Calculated properties

At the PBEsol level, Gd₂Co₂Pb₅Si (space group Amm2) (remark: doubtful: the cell and its end members may not have kept one structure) shows a mixing enthalpy with respect to I4mm GdCoSi₃ and I4mm GdCoPb₃ of 83.28 meV atom⁻¹.